Calculated properties

We ran TASK on r2SCAN geometries on InSb:N (F-43m, N_N = 2.3×10²⁰ cm⁻³, 1.56% of Sb sites) (neutral dopants in a periodic supercell, lattice constants fixed at the undoped r2SCAN+rVV10 values, without SOC) (remark: not checked against measurements) and found that its shift on doping of the lowest level into which the conduction band edge splits is -0.423 eV, its spectral weight of the lowest level into which the conduction band edge splits is 59 %, its shift on doping of the second-lowest level into which the conduction band edge splits is 0.415 eV and its spectral weight of the second-lowest level into which the conduction band edge splits is 37 %.
When InSb:O (F-43m, N_O = 4.5×10²⁰ cm⁻³, 3.12% of Sb sites) (neutral dopants in a periodic supercell, lattice constants fixed at the undoped r2SCAN+rVV10 values, without SOC) is calculated with TASK on r2SCAN geometries (remark: not checked against measurements; its carriers are neither clearly free nor bound; the conduction band edge is ill-defined), the shift on doping of the lowest level into which the conduction band edge splits is -0.857 eV, the spectral weight of the lowest level into which the conduction band edge splits is 48 %, the shift on doping of the second-lowest level into which the conduction band edge splits is 0.481 eV, the spectral weight of the second-lowest level into which the conduction band edge splits is 40 %, the shift on doping of the third-lowest level into which the conduction band edge splits is 1.503 eV and the spectral weight of the third-lowest level into which the conduction band edge splits is 8 %.
When 4H-SiC (P63mc) doped with 7.6×10²⁰ cm⁻³ Ti (1.56% of the C sublattice) (neutral impurity under periodic boundary conditions, cubic-like (k) site surrounded by 4 Si, site-symmetry group m (C_s), cell held at the undoped r2SCAN lattice, without spin-orbit coupling) is calculated with r2SCAN meta-GGA (remark: not checked against measurements), the shift on doping of the lowest level into which the conduction band edge splits is -0.047 eV, the spectral weight of the lowest level into which the conduction band edge splits is 51 %, the shift on doping of the second-lowest level into which the conduction band edge splits is 0.052 eV, the spectral weight of the second-lowest level into which the conduction band edge splits is 8 %, the shift on doping of the third-lowest level into which the conduction band edge splits is 0.371 eV and the spectral weight of the third-lowest level into which the conduction band edge splits is 19 %.
When GaSb (F-43m) with Se on 1.56% of the Sb sites (2.7×10²⁰ cm⁻³) (periodic array of neutral dopants, at the undoped r2SCAN+rVV10 lattice, no spin-orbit coupling) is calculated with LAK on r2SCAN geometries (remark: not checked against measurements; the conduction band edge is ill-defined), the shift on doping of the lowest level into which the conduction band edge splits is -0.277 eV, the spectral weight of the lowest level into which the conduction band edge splits is 41 %, the shift on doping of the second-lowest level into which the conduction band edge splits is 0.049 eV and the spectral weight of the second-lowest level into which the conduction band edge splits is 51 %.
When bulk GaP (F-43m) in which Se substitutes for 6.25% of the P (N_Se = 1.5×10²¹ cm⁻³) (periodically doped with neutral impurities, r2SCAN cell parameters from before doping, excluding SOC) is calculated with r2SCAN meta-GGA (remark: not checked against measurements), the shift on doping of the lowest level into which the conduction band edge splits is -0.124 eV, the spectral weight of the lowest level into which the conduction band edge splits is 81 %, the shift on doping of the second-lowest level into which the conduction band edge splits is 0.254 eV and the spectral weight of the second-lowest level into which the conduction band edge splits is 17 %.
When bulk BP (F-43m) in which Cd substitutes for 3.12% of the B (N_Cd = 1.3×10²¹ cm⁻³) (periodically doped with neutral impurities, r2SCAN cell parameters from before doping, excluding SOC) is calculated with LAK on r2SCAN geometries (remark: not checked against measurements; its carriers are neither clearly free nor bound), the shift on doping of the lowest level into which the conduction band edge splits is 0.061 eV, the spectral weight of the lowest level into which the conduction band edge splits is 84 %, the shift on doping of the second-lowest level into which the conduction band edge splits is 0.185 eV and the spectral weight of the second-lowest level into which the conduction band edge splits is 9 %.
When Zr-doped cubic SrTiO3 (Pm-3m) with 3.7% of the Ti sites substituted (6.2×10²⁰ cm⁻³) (periodically doped with neutral impurities, r2SCAN cell parameters from before doping, excluding SOC) is calculated with LAK on r2SCAN geometries (remark: not checked against measurements; forms that distort the whole host were lower), the shift on doping of the lowest level into which the conduction band edge splits is 0.020 eV, the spectral weight of the lowest level into which the conduction band edge splits is 89 %, the shift on doping of the second-lowest level into which the conduction band edge splits is 0.233 eV and the spectral weight of the second-lowest level into which the conduction band edge splits is 10 %.
We ran HSE06 on r2SCAN geometries on heavily doped Ge (Fd-3m) with Cd substituting for 1.56% of the host atoms (6.8×10²⁰ cm⁻³) (regularly spaced neutral dopants, constrained to the pristine r2SCAN cell, no SO coupling, CBM assigned to the L point) (remark: not checked against measurements) and found that its shift on doping of the lowest level into which the conduction band edge splits is 0.042 eV, its spectral weight of the lowest level into which the conduction band edge splits is 73 %, its shift on doping of the second-lowest level into which the conduction band edge splits is 0.278 eV and its spectral weight of the second-lowest level into which the conduction band edge splits is 13 %.